compound & symmetry & system & functional & remark & E$_{form}$ [eV] \\
\hline
ZrSc3N4 & Pm-3m & neutral Sc vacancy, 32-atom cell, from the pure elements & r2SCAN & - & 5.75 \\
trigonal In$_5$GaP$_4$Sb$_2$ & P3m1 & neutral antimony-on-indium antisite defect (site 3 of 5), 36-atom supercell, elemental reference states & mBEEF & doubtful: it includes the strain energy of another functional's geometry & 1.62 \\
tetragonal RuCu$_2$Al$_3$ & P4/mmm & neutral aluminum vacancy (8-fold site), 24-atom supercell, elemental reference states & HSE06 & doubtful: it includes the strain energy of another functional's geometry & 1.41 \\
trigonal Zn$_3$SSe$_2$ & P3m1 & neutral zinc vacancy (site 4 of 6), 36-atom supercell, elemental reference states & HSE06 & doubtful: it includes the strain energy of another functional's geometry & 5.09 \\
tetragonal Li$_2$MnSnSe$_4$ & I$\bar{4}$ & neutral selenium vacancy, 32-atom supercell, elemental reference states & HSE06 & doubtful: it includes the strain energy of another functional's geometry & 2.07 \\
tetragonal W$_5$Mo$_3$ & P4/mmm & neutral tungsten vacancy (site 1 of 3), 32-atom supercell, Mo-rich conditions & r2SCAN & - & 3.35 \\
AcMoGeO6 & P312 & neutral H interstitial, 27-atom cell, from the pure elements & TM & doubtful: it includes the strain energy of another functional's geometry & 0.25 \\
RuIr3Co3 & P63/m & neutral Ru vacancy, 28-atom cell, from the pure elements & PET-OMat-S (machine-learned potential) & - & 1.69 \\
Hf4NbC2N3 & I4mm & neutral C vacancy (next to 2 Hf and 4 Nb), 50-atom cell, from the pure elements & PBEsol & - & 0.74 \\
rhombohedral MgCd$_3$Zn$_2$O$_6$ & R3 & neutral oxygen vacancy (site 1 of 4), 24-atom supercell, elemental reference states & PBEsol & - & 2.21 \\
tetragonal CaAu$_6$Si$_2$ & P4/mmm & neutral silicon-on-gold antisite defect (8-fold site), 36-atom supercell, elemental reference states & HSE06 & doubtful: it includes the strain energy of another functional's geometry & 0.78 \\
orthorhombic K$_2$CdSn & Cmcm & neutral native tin interstitial, 32-atom supercell, elemental reference states & vdW-DF2 & doubtful: it includes the strain energy of another functional's geometry & 1.37 \\
trigonal Nb$_3$TiC$_2$Sn$_2$ & P3m1 & neutral carbon vacancy (next to 6 Nb), 32-atom supercell, elemental reference states & PBEsol & doubtful & 2.18 \\
orthorhombic La$_4$RhGa$_3$ & Pmm2 & neutral rhodium vacancy, 32-atom supercell, elemental reference states & PBEsol & - & 1.83 \\
cubic HfNi$_4$Au & F$\bar{4}$3m & neutral gold-on-nickel antisite defect, 24-atom supercell, elemental reference states & N12 & - & 0.74 \\
tetragonal Ag$_6$Cu & I4/mmm & neutral nitrogen interstitial, 35-atom supercell, Cu-rich conditions & PET-MAD-S 1.6 (machine-learned potential) & - & 2.26 \\
orthorhombic IrCuAl$_2$ & Cmme & neutral copper-on-aluminum antisite defect (14-fold site), 32-atom supercell, elemental reference states & optB86b-vdW & doubtful: it includes the strain energy of another functional's geometry & 1.33 \\
rhombohedral Pd$_5$In & R32 & neutral boron interstitial, 24-atom supercell, Pd-rich conditions & rev-vdW-DF2 & doubtful: it includes the strain energy of another functional's geometry & 0.19 \\
hexagonal CaCo$_6$Sb$_4$ & P$\bar{6}$m2 & neutral cobalt vacancy (10-fold site), 33-atom supercell, elemental reference states & r²SCAN+rVV10 & doubtful: it includes the strain energy of another functional's geometry & -0.09 \\
Zr$_2$TiTe$_6$ & - & neutral tellurium vacancy (next to 2 Ti and 1 Zr) in a sheet, 27-atom supercell, elemental reference states & PET-OMat-S (machine-learned potential) & - & 1.68 \\
monoclinic Ti$_3$VGeSi$_7$ & P2 & neutral titanium vacancy (next to 2 Ge, 8 Si and 4 Ti), 36-atom supercell, elemental reference states & r²SCAN+SOC & doubtful: it includes the strain energy of another functional's geometry & 3.94 \\
In7GaP7Sb & Cm & neutral In interstitial, 32-atom cell, from the pure elements & LDA & doubtful: it includes the strain energy of another functional's geometry & 2.55 \\
Pb3SnS4 & Pm & neutral S vacancy (site 4 of 4), 32-atom cell, from the pure elements & r²SCAN+rVV10 & - & 2.16 \\
Zn2GeSiN4 & Pm & neutral N-on-Zn antisite (4-fold site), 32-atom cell, from the pure elements & LDA & doubtful: it includes the strain energy of another functional's geometry & 4.50 \\